## WS$_{2}$ multilayer of 6 layers in the AbA BcB CaC BcB CaC BcB stacking order, registry given bottom first, anions in caps
optB86b-vdW results
remark: not checked against measurements
average electrostatic potential at the atoms of layer 2 relative to those of layer 1 (layers numbered from the bottom): -49.6 mV
average electrostatic potential at the atoms of layer 3 relative to those of layer 2 (layers numbered from the bottom): -56.7 mV
average electrostatic potential at the atoms of layer 4 relative to those of layer 3 (layers numbered from the bottom): 56.4 mV
average electrostatic potential at the atoms of layer 5 relative to those of layer 4 (layers numbered from the bottom): -56.5 mV
average electrostatic potential at the atoms of layer 6 relative to those of layer 5 (layers numbered from the bottom): 48.9 mV

## 6-layer stack of BN in Ab Bc Ca Bc Ca Ab stacking, registry given bottom first, anions in caps
rev-vdW-DF2 results
remark: not checked against measurements
average electrostatic potential at the atoms of layer 2 relative to those of layer 1 (layers numbered from the bottom): 163.0 mV
average electrostatic potential at the atoms of layer 3 relative to those of layer 2 (layers numbered from the bottom): 137.3 mV
average electrostatic potential at the atoms of layer 4 relative to those of layer 3 (layers numbered from the bottom): -130.8 mV
average electrostatic potential at the atoms of layer 5 relative to those of layer 4 (layers numbered from the bottom): 134.7 mV
average electrostatic potential at the atoms of layer 6 relative to those of layer 5 (layers numbered from the bottom): 107.9 mV

## 5-layer stack of InSe in AbbA CaaC AbbA BccB CaaC stacking, registry given bottom first, anions in caps
rev-vdW-DF2 with spin-orbit coupling results
remark: not checked against measurements
average electrostatic potential at the atoms of layer 2 relative to those of layer 1 (layers numbered from the bottom): 33.7 mV
average electrostatic potential at the atoms of layer 3 relative to those of layer 2 (layers numbered from the bottom): -5.8 mV
average electrostatic potential at the atoms of layer 4 relative to those of layer 3 (layers numbered from the bottom): -9.4 mV
average electrostatic potential at the atoms of layer 5 relative to those of layer 4 (layers numbered from the bottom): -29.3 mV

## few-layer MoSe$_{2}$ (5 layers, AbA BcB AbA CaC AbA stacking order), registry given bottom first, anions in caps
r²SCAN+rVV10 results
remark: not checked against measurements
average electrostatic potential at the atoms of layer 2 relative to those of layer 1 (layers numbered from the bottom): -38.4 mV
upward e⁻ transfer (layer 1 → layer 2): 1.42 ×10¹² cm⁻²
average electrostatic potential at the atoms of layer 3 relative to those of layer 2 (layers numbered from the bottom): 47.9 mV
upward e⁻ transfer (layer 2 → layer 3): -1.52 ×10¹² cm⁻²
average electrostatic potential at the atoms of layer 4 relative to those of layer 3 (layers numbered from the bottom): 47.9 mV
upward e⁻ transfer (layer 3 → layer 4): -1.53 ×10¹² cm⁻²